Task: estimate the GGA-PBEsol result for platinum incorporated on the nickel sublattice (site 2 of 2) in MnNi<sub>6</sub>Sb (space group P-6m2) (site fraction 1/18) (remark: not the ground state).
Answer: DOS within ~0.4 eV of E<sub>F</sub> 1.098 states/eV per atom, spin polarization near E<sub>F</sub> 5.97 %, total magnetic moment per cell 13.86 μ_B and maximum local spin moment 3.404 μ_B

Q: What does r²SCAN give for indium incorporated on the antimony sublattice in CaPt<sub>7</sub>Sb<sub>2</sub>P<sub>2</sub> (space group I4/mmm) (site fraction 1/4)?
A: The DOS within ~0.4 eV of E<sub>F</sub> is 0.335 states/eV per atom.